{"formula": "B3 OZn", "case": "(111) in-plane biaxial strain of +3%, no out-of-plane cell relaxation", "xc": "GGA-PBEsol", "average electron effective mass [m₀]": 0.10, "measured": "unstrained OZn (P63mc): electron mass 0.27 m_e (mean value)"}
{"formula": "HfZrO4", "sg": "Pmmn", "case": "+1.6% uniaxial strain along [100]", "xc": "GGA-PBEsol", "average electron effective mass [m₀]": 0.88}
{"formula": "C4SiSn3", "sg": "P-43m", "xc": "GGA-PBE", "remark": "doubtful: the k-points may have missed a band edge, or a crossing of bands", "average electron effective mass [m₀]": 0.64}
{"formula": "BGaS2", "sg": "P-6m2", "xc": "GLLB-SC", "average electron effective mass [m₀]": 0.56}